First-principles data

Calculations on one impact of a neutral 15 eV Ar atom on unterminated amorphous InGaZnO₄ (impinging along the normal, 0.1 Å off the middle of the widest gap between top atoms, lateral distances 1.13 Å to O sitting 1.8 Å below the top and 1.83 Å to Zn sitting 2.4 Å below the top, 0 K slab, depths referenced to the host's top atom (positive below, negative above)) with r²SCAN molecular dynamics (remark: one trajectory, not a mean; a learned potential made the glass) yield a depth of the projectile (at 58 fs) of 2.08 Å, a depth of the projectile (at 87.4 fs) of 2.56 Å, a depth of the projectile (at 165.4 fs) of 1.11 Å, a depth of the projectile (at 228.4 fs) of -0.44 Å and a depth of the projectile (at 270.4 fs) of -1.46 Å. With r²SCAN, we obtain for Ti on the B site in c-boron monoarsenide (most stable geometry for each charge state) (remark: not checked against measurements) a transition level above valence band (0/-1) of 1.04 eV, a pressure coefficient of the transition level's height above the valence band (0/-1) of -2 meV/GPa and a pressure coefficient of the transition level's depth below the conduction band (0/-1) of -5 meV/GPa. Calculations on an O atom (neighbours Ga at 1.79 Å (which has 4 O), Ga at 1.92 Å (4 O), In at 2.10 Å (6 O); 3.71 Å from the defect) at an O vacancy holding one H (charge -1; as H on metal; the missing O was bonded to 1 In and 2 Ga; nearest metals Ga at 1.9 Å, Ga at 1.9 Å, Zn at 3.0 Å, Ga at 3.1 Å and Ga at 3.2 Å) in a-In–Ga–Zn–O with cation ratio In:Ga:Zn = 1:2:1 with LAK ΔSCF on r²SCAN geometries (remark: not checked against measurements; a learned potential made the glass; it may ionize in a larger cell; metals trap two of the electrons, and in HSE06 such forms are almost never as stable as charge +1; includes a lasting rearrangement of the glass; without the cell's charged background, about 0.2 eV higher per unit of positive charge) yield a core-level O 1s binding-energy shift (relative to its element's mean in the defect-free film) of -0.46 eV. Calculations on cubic strontium difluoride (Fm3̄m) (fluorite structure, (001)[110] shear, other stress components relaxed) with RPBE (remark: not checked against measurements; in r2SCAN an instability sets in before the peak) yield an engineering shear strain at the peak stress of 22.8 %. Calculations on the nearest metal to an H on metal at an O vacancy holding two H (charge +2) in amorphous In-Ga-O with In:Ga = 3:1 with r²SCAN ΔSCF (remark: not checked against measurements; a learned potential made the glass; some sites include a lasting rearrangement of the glass) yield a scatter (1σ) of the core-level Ga 2p binding-energy shift (over 5 sites where that is Ga) of 0.27 eV. Calculations on a Hf atom (in HfI3; bonded to 3 I, and to 4 Si and 3 Co of the surface) of reacted HfI4 (split into HfI3 (on Co and Si) and I (on Co and Si)) on clean Si-Co-Si trilayer-terminated CoSi₂(111) (surface coverage 0.91 nm⁻²) with RPBE ΔSCF on r²SCAN+rVV10 geometries (remark: not checked against measurements; other products may be lower; less sure for a transition metal in a compound) yield a core-level Hf 4f7/2 binding-energy shift (relative to Hf bonded to 4 I in gaseous HfI4, after adding the adsorbate-free surface's work function) of -2.54 eV. Calculations on an O atom (bonded to 2 In and 1 Ga; to 3 In and 1 Ga without the defect; 3.40 Å from the defect) at an O vacancy with one H 6.8 Å away (charge +1; as H on metal; the missing O was bonded to 2 In, 1 Ga and 1 Zn; the metals nearest to the vacant site are Zn at 1.9 Å, In at 1.9 Å, Ga at 2.3 Å, In at 2.5 Å and In at 3.4 Å) in a-In–Ga–Zn–O with cation ratio In:Ga:Zn = 3:2:1 with LAK on r²SCAN geometries (remark: such values missed their lab check; a learned potential made the glass; includes a lasting rearrangement of the glass) yield a quadrupole coupling C_Q of ¹⁷O of 4.41 MHz. Calculations on a 5-atom Mg cluster on Ag(111) (unreacted with the surface) with r²SCAN+rVV10 (remark: this method missed its lab check) yield an energy of the heaped or upright form less the flat-lying form of 0.44 eV.